DFT results

formula & symmetry & system & theory & remark & formation energy E$_{f}$ [eV] \\
\hline
In$_{2}$Al$_{2}$P$_{3}$As & #38 & neutral antisite arsenic on the aluminum sublattice (next to 4 P), 32-atom cell, from the pure elements & DFT (PBE) & - & 2.45 \\
hexagonal CdS & - & neutral sulfur vacancy, 36-atom cell, Cd-rich & PBE+D3(BJ) & doubtful: it includes the strain energy of another functional's geometry & 1.76 \\